DFT results

When a vacant boron site paired with carbon on the boron site in boron nitride (F-43m) (charge +1, spin 3/2, about Cs symmetry, nucleus: B with 4 N at 1.53 to 1.58 Å, 1.53 Å from the atom with the most spin) is calculated with HSE06 (remark: in a test radical the isotropic part was over 25% off the all-electron value), the isotropic ¹¹B hyperfine coupling a is -6.65 MHz and the axial ¹¹B hyperfine coupling b (A∥ = a + 2b) is 1.09 MHz.